Computed values

a-In–Ga–Zn–O with cation ratio In:Ga:Zn = 3:1:2, In atom (with a share of the trapped electrons; neighbours O at 2.15, 2.17 and 2.41 Å; nearest metal Zn at 2.99 Å; 1.99 Å from the defect) at an O vacancy holding one H (charge -1; as H on metal; the missing O was bonded to 1 In and 3 Zn; nearest metals Zn at 1.7 Å, Zn at 1.9 Å, In at 2.0 Å, Zn at 2.1 Å and Zn at 3.3 Å); HSE06 ΔSCF on r2SCAN geometries (remark: not checked against measurements; a learned potential made the glass; it may ionize in a larger cell; metals trap two of the electrons, and in HSE06 such forms are almost never as stable as charge +1; without the cell's charged background, about 0.2 eV higher per unit of positive charge); core-level In 3d binding-energy shift (relative to its element's mean in the defect-free film): -0.80 eV
ZB InP, substitutional Be on the In site next to antisite P on the In sublattice (BeIn–PIn), charge +1, atom: In with 4 P at 2.54 to 2.68 Å, 4.2 Å from the defect; r2SCAN ΔSCF (remark: such values missed their lab check, which had only other elements; one k-point can split like atoms by about 0.3 eV); core-level In 3d binding-energy shift (relative to the perfect crystal): 0.40 eV; initial-state part of the In 3d shift (relative to the perfect crystal): 0.42 eV; final-state (screening) part of the In 3d shift (relative to the perfect crystal): -0.02 eV
amorphous In-Ga-Zn oxide (In:Ga:Zn = 2:1:2), In atom (with a share of the trapped electrons; neighbours O at 2.14, 2.15, 2.20 and 2.34 Å; nearest metal Ga at 2.69 Å; 1.87 Å from the defect) at an O vacancy with one H 3.2 Å away (charge -1; as H on metal; the missing O was bonded to 1 In, 1 Ga and 2 Zn; the metals nearest to the vacant site are Ga at 1.5 Å, In at 1.9 Å, Zn at 2.2 Å, In at 3.0 Å and In at 3.6 Å); HSE06 ΔSCF on r2SCAN geometries (remark: not checked against measurements; a learned potential made the glass; metals trap two of the electrons, and in HSE06 such forms are almost never as stable as charge +1; without the cell's charged background, about 0.2 eV higher per unit of positive charge); core-level In 3d binding-energy shift (relative to its element's mean in the defect-free film): -0.23 eV
low-density non-crystalline InGaZnO4 (mass density 5.24 g/cm³), In atom (with a share of the trapped electrons; neighbours O at 2.10, 2.19, 2.34 and 2.63 Å; nearest metal Zn at 2.86 Å; 2.0 Å from the defect) at an O vacancy with one H 3.1 Å away (charge -1; as H on metal; the missing O was bonded to 1 In, 2 Ga and 1 Zn; the metals nearest to the vacant site are Zn at 1.6 Å, In at 2.0 Å, Ga at 2.3 Å, In at 3.2 Å and Ga at 3.4 Å); HSE06 ΔSCF on r2SCAN geometries (remark: not checked against measurements; a learned potential made the glass; it may ionize in a larger cell; metals trap two of the electrons, and in HSE06 such forms are almost never as stable as charge +1; without the cell's charged background, about 0.2 eV higher per unit of positive charge); core-level In 3d binding-energy shift (relative to its element's mean in the defect-free film): -1.01 eV
a-In–Ga–Zn–O with cation ratio In:Ga:Zn = 10:1:1, In atom (neighbours O at 2.08, 2.14, 2.24 and 2.28 Å; H at 1.87 Å; nearest metal In at 3.12 Å; 1.87 Å from the defect) at an O vacancy holding one H (charge +1; as H on metal; the missing O was bonded to 3 In and 1 Zn; nearest metals In at 2.2 Å, In at 2.3 Å, Zn at 2.7 Å, In at 2.7 Å and Zn at 3.6 Å); r2SCAN ΔSCF (remark: not checked against measurements; a learned potential made the glass; without the cell's charged background, about 0.2 eV higher per unit of positive charge); core-level In 3d binding-energy shift (relative to its element's mean in the defect-free film): 0.56 eV
a-In–Ga–Zn–O with cation ratio In:Ga:Zn = 1:3:2, In atom (neighbours O at 2.05, 2.09, 2.13, 2.15 and 2.15 Å; nearest metal Ga at 2.92 Å), non-defective cell, melt-quench realization 8; HSE06 ΔSCF on r2SCAN geometries (remark: not checked against measurements; a learned potential made the glass); core-level In 3d binding-energy shift (relative to its element's mean in the defect-free film): 0.18 eV
non-crystalline In-Ga oxide of metal composition In:Ga = 1:5, metal atom (of those within 4 Å) whose 1s level changes most at interstitial H (charge +1); LAK ΔSCF on r2SCAN geometries (remark: not checked against measurements; a learned potential made the glass; without the cell's charged background, about 0.2 eV higher per unit of positive charge; some sites include a lasting rearrangement of the glass); core-level In 3d binding-energy shift (relative to its element's mean in the defect-free film, lowest of 8 sites where that is In): -0.39 eV; core-level In 3d binding-energy shift (relative to its element's mean in the defect-free film, highest of 8 sites where that is In): 0.32 eV; core-level In 3d binding-energy shift (relative to its element's mean in the defect-free film, mean over the 3 sites where it's bonded to 5 O): 0.01 eV; core-level In 3d binding-energy shift (relative to its element's mean in the defect-free film, mean over the 5 sites where it's bonded to 6 O): -0.09 eV
amorphous Al2O3 on amorphous InGaZnO4, In atom (bonded to 5 O at 2.11 to 2.47 Å and 1 N at 2.17 Å; bonded to the added N; 0.6 Å into the amorphous Al2O3 from the interface) at an O vacancy with added N (charge +4; spin moment 1 μB; 1.5 Å into the amorphous Al2O3 from the interface) in a stack; HSE06 ΔSCF (remark: atoms' shifts narrowly missed their lab check; one small model of the interface; the mean of any spin-split line; includes a wider rearrangement of the stack; an unsure alignment; atoms move off their sites); core-level In 3d binding-energy shift (relative to the same atom without the defect): 0.69 eV
a-In–Ga–Zn–O with cation ratio In:Ga:Zn = 1:1:4, In atom (with a share of the trapped electrons; neighbours O at 2.04, 2.10 and 2.30 Å; nearest metal Zn at 2.73 Å; 1.82 Å from the defect) at an O vacancy holding one H (charge -1; as H on metal; the missing O was bonded to 1 In and 2 Zn; nearest metals Zn at 1.6 Å, Zn at 1.8 Å, In at 1.8 Å, In at 2.8 Å and Zn at 2.8 Å); HSE06 ΔSCF on r2SCAN geometries (remark: not checked against measurements; a learned potential made the glass; metals trap two of the electrons, and in HSE06 such forms are almost never as stable as charge +1; without the cell's charged background, about 0.2 eV higher per unit of positive charge); core-level In 3d binding-energy shift (relative to its element's mean in the defect-free film): -0.24 eV
a-In–Ga–Zn–O with cation ratio In:Ga:Zn = 3:1:1, In atom (neighbours O at 2.15, 2.18, 2.21, 2.23, 2.24 and 2.29 Å; nearest metal Zn at 3.14 Å; 2.35 Å from the defect) at interstitial H (charge +1; as a hydroxyl; nearest metals In at 2.4 Å, Zn at 2.5 Å, Zn at 2.6 Å, In at 2.6 Å and In at 2.6 Å); HSE06 ΔSCF on r2SCAN geometries (remark: not checked against measurements; a learned potential made the glass; without the cell's charged background, about 0.2 eV higher per unit of positive charge); core-level In 3d binding-energy shift (relative to its element's mean in the defect-free film): 0.29 eV
a-In–Ga–Zn–O with cation ratio In:Ga:Zn = 4:1:1, In atom (neighbours O at 2.05, 2.15, 2.33, 2.40 and 2.52 Å; H at 1.77 Å; nearest metal Zn at 3.18 Å; 1.77 Å from the defect) at an O vacancy holding one H (charge -1; as H on metal; the missing O was bonded to 2 In, 1 Ga and 1 Zn; nearest metals Zn at 2.0 Å, In at 2.2 Å, In at 2.3 Å, Ga at 2.5 Å and Ga at 3.3 Å); r2SCAN ΔSCF (remark: not checked against measurements; a learned potential made the glass; it may ionize in a larger cell; metals trap two of the electrons, and in HSE06 such forms are almost never as stable as charge +1; without the cell's charged background, about 0.2 eV higher per unit of positive charge); core-level In 3d binding-energy shift (relative to its element's mean in the defect-free film): -0.23 eV
amorphous In-Ga oxide (In:Ga = 2:1), In atom (with a share of the trapped electrons; neighbours O at 2.14, 2.15, 2.24, 2.37 and 2.50 Å; nearest metal In at 2.77 Å; 2.98 Å from the defect) at interstitial H (charge -1; as a hydroxyl; nearest metals Ga at 2.4 Å, In at 2.7 Å, In at 2.8 Å, Ga at 2.8 Å and In at 3.0 Å); LAK ΔSCF on r2SCAN geometries (remark: not checked against measurements; a learned potential made the glass; it may ionize in a larger cell; metals trap two of the electrons, and in HSE06 such forms are almost never as stable as charge +1; without the cell's charged background, about 0.2 eV higher per unit of positive charge); core-level In 3d binding-energy shift (relative to its element's mean in the defect-free film): -0.53 eV
amorphous In-Ga-Zn oxide (In:Ga:Zn = 2:3:1), In atom (with a share of the trapped electrons; neighbours O at 2.11, 2.18 and 2.21 Å; nearest metal Ga at 2.63 Å; 3.56 Å from the defect) at interstitial H (charge -1; as a hydroxyl; nearest metals Zn at 2.3 Å, Zn at 2.4 Å, Ga at 2.5 Å, Ga at 2.6 Å and Zn at 2.7 Å); LAK ΔSCF on r2SCAN geometries (remark: not checked against measurements; a learned potential made the glass; metals trap two of the electrons, and in HSE06 such forms are almost never as stable as charge +1; without the cell's charged background, about 0.2 eV higher per unit of positive charge); core-level In 3d binding-energy shift (relative to its element's mean in the defect-free film): -0.32 eV
non-crystalline In-Zn oxide of metal composition In:Zn = 5:1, In atom (neighbours O at 2.10, 2.17, 2.20 and 2.23 Å; H at 1.75 Å; nearest metal In at 3.02 Å; 1.75 Å from the defect) at an O vacancy holding one H (charge -1; as H on metal; the missing O was bonded to 4 In; nearest metals In at 1.9 Å, In at 2.0 Å, In at 2.3 Å, In at 2.9 Å and Zn at 3.7 Å); r2SCAN ΔSCF (remark: not checked against measurements; a learned potential made the glass; it may ionize in a larger cell; metals trap two of the electrons, and in HSE06 such forms are almost never as stable as charge +1; without the cell's charged background, about 0.2 eV higher per unit of positive charge); core-level In 3d binding-energy shift (relative to its element's mean in the defect-free film): -0.33 eV
non-crystalline In-Ga oxide of metal composition In:Ga = 1:1, In atom (with a share of the trapped electrons; neighbours O at 2.09, 2.17, 2.18 and 2.25 Å; nearest metal In at 3.02 Å; 2.69 Å from the defect) at interstitial H (charge -1; as a hydroxyl; nearest metals Ga at 2.3 Å, In at 2.6 Å, In at 2.7 Å, Ga at 2.7 Å and Ga at 2.7 Å); LAK ΔSCF on r2SCAN geometries (remark: not checked against measurements; a learned potential made the glass; metals trap two of the electrons, and in HSE06 such forms are almost never as stable as charge +1; includes a lasting rearrangement of the glass; without the cell's charged background, about 0.2 eV higher per unit of positive charge); core-level In 3d binding-energy shift (relative to its element's mean in the defect-free film): -0.69 eV
amorphous InGaZnO4 with an amorphous SiO2 overlayer, In atom (bonded to 5 O at 1.96 to 2.47 Å; 5.2 Å from the defect's centre; 0.3 Å into the amorphous SiO2 from the interface) at an O vacancy with added N (charge +5; 0.9 Å into the amorphous InGaZnO4 from the interface) in a stack; HSE06 ΔSCF (remark: atoms' shifts narrowly missed their lab check; one small model of the interface; includes a wider rearrangement of the stack; an unsure alignment; atoms move off their sites); core-level In 3d binding-energy shift (relative to the same atom without the defect): 1.44 eV
amorphous In2O3, In atom (with a share of the trapped electrons; neighbours O at 2.04, 2.07, 2.09 and 2.12 Å; nearest metal In at 3.14 Å; 5.09 Å from the defect) at interstitial H (charge -1; as a hydroxyl; nearest metals In at 2.5 Å, In at 2.7 Å, In at 2.9 Å, In at 2.9 Å and In at 3.1 Å); HSE06 ΔSCF on r2SCAN geometries (remark: not checked against measurements; a learned potential made the glass; the structure isn't a minimum in HSE06; it may ionize in a larger cell; metals trap two of the electrons, and in HSE06 such forms are almost never as stable as charge +1; without the cell's charged background, about 0.2 eV higher per unit of positive charge); core-level In 3d binding-energy shift (relative to its element's mean in the defect-free film): -0.55 eV